First-principles data

| compound | case | method | remark | result |
|---|---|---|---|---|
| gaseous GaClBr2 | name: dibromochlorogallium | binary-encounter-Bethe (BEB) theory on G0W0 levels//ωB97X-D3(BJ) | this method missed its lab check | total electron ionization (EI) cross-section maximum 13.9 Å² |
| Ge(100)-(2×1), with one H on each dimer atom | band of the N-C stretch of CH2 bonded to C and N (mixed with the N-C stretch of CH3 bonded to N; the higher in wavenumber of 2 such; one mode per cell) at the reacting site after the step Ge-H* + Hf(NEtMe)4 → Ge-NEtMe* + HfH(NEtMe)3, 1.3 nm² cell | PBEsol | the product may have lower forms | mean bond distance of the stretching bonds 1.455 Å |
| bare Mo(110) | band of the Zn-C stretch of CH2 bonded to C and Zn (one mode per cell) at the reacting site after the step ZnEt2 → ZnEt* + Et*, 1.1 nm² cell | r2SCAN+rVV10 | the product may have lower forms | mean bond distance of the stretching bonds 1.969 Å; bond-projected interatomic force constant in Cartesian coordinates 8.9 eV/Å² |
| gas-phase dissociation PtF(acac)⁻ → PtF⁻ + acac | acac: acetylacetonato | ωB97M-V//ωB97X-D3(BJ) | not checked against measurements | dissociation energy at 0 K 3.44 eV |